First-principles data

Task: estimate the RPBE//r2SCAN+rVV10 result for a rearranged amorphous SiO₂ surface with free OH at an adsorbed HCl coverage of 4.1 nm⁻² (surface unit cell of 1.45 nm²) (remark: a rebuilt layer, which a real surface needn't reach; one patch of a glass that a learned potential made).
Answer: shift of the vacuum level from the unmodified surface (against the potential deep in the slab) 0.59 eV

Q: What does HSE06//r2SCAN+rVV10 give for a rearranged form of amorphous Al2O3 with OH, after replacing 1.8 OH per nm² by Br (1.11 nm² cell) (remark: a rebuilt layer, which a real surface needn't reach; one patch of a glass that a learned potential made)?
A: The shift of the vacuum level from the unmodified surface (against the potential deep in the slab) is 1.46 eV.

Task: estimate the HSE06//r2SCAN+rVV10 result for GaN(10-10), with one F on each top Ga and one H on each top N, after replacing 1.0 N per nm² by 3 F each (0.99 nm² cell) (remark: a rebuilt layer, which a real surface needn't reach).
Answer: shift of the vacuum level from the unmodified surface (against the potential deep in the slab) 0.33 eV

Task: estimate the r2SCAN+rVV10 result for diamond(100)-(2×1), with one H on each dimer atom, after replacing 7.9 H per nm² by Br (surface unit cell of 1.01 nm²) (remark: this method missed its lab check on level shifts).
Answer: shift of the vacuum level from the unmodified surface (against the potential deep in the slab) 2.07 eV

Q: What does HSE06//r2SCAN+rVV10 give for the (0001) face of hexagonal La₂O₃, initially bare, after each of 0.8 O per nm² is replaced by 2 Cl (surface unit cell of 1.20 nm²)?
A: The shift of the vacuum level from the unmodified surface (against the potential deep in the slab) is 0.66 eV.

Q: What does HSE06//r2SCAN+rVV10 give for initially clean GaAs(110) after adsorption of 8.9 F atoms per nm² (surface unit cell of 1.35 nm²) (remark: a rebuilt layer, which a real surface needn't reach; r2SCAN+rVV10 missed its lab check on level shifts)?
A: The shift of the vacuum level from the unmodified surface (against the potential deep in the slab) is 1.37 eV.